| compound | symmetry | system | theory | remark | net magnetic moment [μB/atom] | lab value |
|---|---|---|---|---|---|---|
| tetragonal molybdenum dioxide | - | - | GGA-PBEsol | - | 0.61 | - |
| NbVO₄ | No. 119 | AFM, alternating (001) planes | HSEsol | - | 0.00 | - |
| Cr₂LaKO₆ | No. 123 | 8 GPa | GGA-PBEsol | - | 0.40 | - |
| CoAgCaAs₂ | No. 119 | (001)-plane biaxial strain: -1% | r²SCAN | - | 0.00 | - |
| Fe2Pt3Ni3 | P4mm | +2% uniaxial strain along [001], other dimensions held | revTPSS | - | 1.18 | - |
| MnNiO₃ | No. 146 | - | GGA-PBEsol | - | 0.40 | MnNiO3 (ilmenite, R-3): saturation moment per atom 0.14 μB (approximate, per formula unit) |
| GdCu6Zn2In4 | Immm | - | PBE+U | - | 0.00 | - |
| Mn₂ZnSe₄ | No. 227 | under uniaxial strain of +1% in the [001] direction | GGA-PBEsol | - | 1.08 | - |
| Fe4Pd | I4/mmm | - | revPBE | - | 2.26 | - |
| CrMnO4 | P21/m | +1.6% uniaxial strain along [001] | GGA-PBEsol | - | 0.83 | unstrained Mn0.5Cr0.5O2 (alloy, orthorhombically distorted rutile, CaCl2 type, Pnnm): saturation moment per atom 0.107 μB |
| MoNbV₂O₈ | No. 65 | under uniaxial strain of +1.6% in the [001] direction | GGA-PBEsol | - | 0.31 | - |
| VHfSe₄ | No. 65 | under uniaxial strain of +1% in the [100] direction | HSE | - | 0.21 | - |
| Sn₄Co₇ | No. 187 | - | r²SCAN | - | 0.80 | - |
| ReMoTe₄ | No. 187 | - | GGA-PBE | - | 0.13 | - |
| Al₂MnScO₆ | No. 7 | - | PBE+U | - | 0.40 | - |
| D03 triiron aluminide | - | - | GGA-PBEsol | - | 1.54 | saturation moment per atom 1.3 μB |
| KLaRu2O6 | Imm2 | - | TPSS | - | 0.40 | - |
| CaCu5-type Pt₅Nd | - | under uniaxial strain of +2% in the [0001] direction | GGA-PBE | - | 0.54 | - |
| Fe₂BiRuO₆ | No. 146 | - | HSE | doubtful | 0.10 | - |
| NiReGe | No. 216 | - | rSCAN | - | 0.92 | - |
| NiCoMn₂ | No. 47 | (001)-plane biaxial strain: -1% | LDA | - | 0.00 | - |
| L12 PtNi₃ | - | - | r²SCAN | - | 0.68 | saturation moment per atom 0.415 μB (Cu3Au type, 0 K, ordered state) |
| spinel cadmium chromite | No. 227 | AFM, alternating (001) planes | GGA-PBEsol | - | 0.00 | - |
| Bi₂MnS₄ | - | two-dimensional (2D) nanosheet, +1% in-plane biaxial strain | AM05 | - | 0.71 | - |
| NbCrCSi | No. 160 | (0001)-plane biaxial strain: -1.6% | GGA-PBE | - | 0.12 | - |
| Cr₄CaS₈ | No. 166 | FM state | r²SCAN | - | 0.77 | - |
| Rb2Ni6O7 | Pnnm | - | r²SCAN | - | 0.00 | - |
| In₂NiCo₃ | No. 38 | - | GGA-PBEsol | - | 0.65 | - |
| LiAgV2F8 | Cmcm | - | PBE+U | - | 0.33 | - |
| VCuCa₃O₆ | No. 15 | - | PBE+U | - | 0.18 | - |
| Cu₄RuCo | No. 166 | using the CoNiCu₄ cell parameters | GGA-PBEsol | - | 0.47 | - |
| VRu2TaO8 | Cmm2 | on the lattice of VNb2TaO8 | LAK | - | 0.17 | - |